Crystal & Space group & Functional & Remark & Total energy with respect to the I41/a structure [meV per atom] \\
\hline
HgWO4 & Cmcm & DFT (r2SCAN) & doubtful: two programs disagree under PBEsol & 7.98 \\